Calculated properties

When He bound to the Al vacancy in NbAl3 in I4/mmm (symmetry-distinct Al site of lowest energy, 4 He–Nb and 8 He–Al contacts) is calculated with DFT-r2SCAN (remark: not checked against measurements), the binding energy of interstitial helium to the vacancy excluding ZPE (positive for attraction) is 2.41 eV and the ZPE-corrected binding energy of interstitial helium to the vacancy (positive for attraction) is 2.46 eV.